Simulation summary

orthorhombic ZnGeN2 (Pna21)
functional: PBEsol, with HSE06's band energies
relative contribution of acoustic phonons to the resistivity for conduction electrons, to the nearest 5 per cent: 10 %
electron momentum relaxation time: 130 fs
mobility of electrons along the most favourable axis, calculated with full matrix elements: 1000 cm²/(V s)
abs(S) at n_e = 10¹⁸ cm⁻³ (same model): 250 μV K⁻¹
HSE06 electron DOS effective mass: 0.22 m_0
electron weighted mobility μ_w (mobility × DOS mass^(3/2)): 100 cm²/(V s)

CsTaB2O6 (Pmn21)
functional: r2SCAN
static relative permittivity: 14.1

monoclinic Li1 Ni4 O5 (C2/m, no. 12)
functional: r²SCAN+U
highest magnetic moment on any atom: 1.62 μ_B
magnetisation μ_0M: 0.00 T
abs((N_↑ − N_↓)/(N_↑ + N_↓)) at E_F: 0.00 %
min(E_non-FM) − E_FM: -13 meV per magnetic atom

orthorhombic Na4 O1 Pd2 (Pmma, no. 51)
functional: r2SCAN
modulus of elasticity in shear: 14 GPa
Young's modulus: 37 GPa